First-principles data

- V_Si defect in the near-interface region of SiO2-on-Si0.5Ge0.5(001) with Si0.5Ge0.5 pseudomorphically strained to Si, 4.9 Å from interface 1 on the Si0.5Ge0.5 side, at a site with 2 Ge and 2 Si nearest neighbours: r2SCAN meta-GGA (remark: one site in one model; a nearby site is lower; a lower state of another sort isn't counted; the same calculation in HSE06 missed its lab check) -1/-2 trap level above the Si0.5Ge0.5 valence band edge 0.27 eV
- Ge vacancy with added 2 H near the interface of pseudomorphic Si0.5Ge0.5 on Si(001), in the Si0.5Ge0.5, 3.5 Å away from interface 1: HISS (remark: one site in one model; one charge is only metastable; the same calculation in HSE06 missed its lab check) -1/-2 trap level above the Si0.5Ge0.5 valence band edge 0.99 eV